formula & symmetry & case & functional & remark & formation energy [eV] \\
\hline
Al2AsSb & P3m1 & neutral As-on-Al antisite (site 6 of 6), 48-atom cell, from the pure elements & MACE-MPA-0 (machine-learned potential) & - & 1.17 \\
Zr2Ga & I4/mcm & neutral Zr vacancy, 24-atom cell, Zr-rich & r2SCAN & doubtful: it includes the strain energy of another functional's geometry & 3.73 \\
AlB2-type VB2 & P6/mmm & neutral V vacancy, 24-atom cell, B-rich & PET-OMAD-S (machine-learned potential) & - & 0.36 \\
tetragonal Be3Ni & I4/mmm & V_Ni^0, Be-rich environment, 36 atoms per supercell & PBEsol & - & 1.41 \\
BeZn2S3 & P3m1 & neutral Zn vacancy (site 1 of 2), 24-atom cell, from the pure elements & LAK & doubtful: it includes the strain energy of another functional's geometry & 4.53 \\
tetragonal Ag2AlGaTe4 & I-4 & Al_i^0, 32-atom supercell, elemental reference states & PET-OMat-S (machine-learned potential) & - & 1.41 \\
monoclinic GeSi7 & Cm & V_Ge^0, Ge-rich environment, 32 atoms per supercell & SCAN & doubtful: it includes the strain energy of another functional's geometry & 3.15 \\
trigonal Mo3N4W & P-3m1 & V_N^0 (next to 3 Mo and 3 W), 32-atom supercell, elemental reference states & PET-OMat-S (machine-learned potential) & - & 1.04 \\